[r²SCAN+rVV10] β-W (100)/MgS (100) (remark: this method failed a lab check: work of separation): work of separation = 2.17 J/m^2
[r²SCAN+rVV10] P63/mmc TaS2(0001) on Cmcm HfSi2(001): work of separation = 1.18 J/m^2, minimum interfacial distance = 2.31 Å, work function difference (TaS2 minus HfSi2) = 1.64 eV
[r²SCAN+rVV10] WC (11-20)/Ta5Ge3 (101): work of separation = 5.24 J/m^2, minimum interfacial distance = 1.99 Å, work function difference (WC minus Ta5Ge3) = 0.815 eV
[r²SCAN+rVV10] SrSe (100)/AgGaTe2 (110): work of separation = 0.403 J/m^2, minimum interfacial distance = 2.53 Å, interface dipole = -1.48 eV
[r²SCAN+rVV10] LaS (100)/fcc Co (110), fit 2: work of separation = 2.04 J/m^2, minimum interfacial distance = 2.43 Å, work function difference (LaS minus Co) = -2.56 eV
[r²SCAN+rVV10] P6/mmm ZrB2(0001) on P63mc GaN(0001)A (remark: this method failed a lab check: work of separation): work of separation = 4.89 J/m^2
[r²SCAN+rVV10] V (110)/HfN (110): work of separation = 4.58 J/m^2, min(W_sep, 2γ_metal) = 4.58 J/m^2, θ_c = 55.5 deg, interface distance d_int = 1.89 Å
[r²SCAN+rVV10] Fm-3m Ir(100) on Pm-3m TaIr3(100), fit 3: work of separation = 8.08 J/m^2, minimum interfacial distance = 2.73 Å, work function difference (Ir minus TaIr3) = 0.600 eV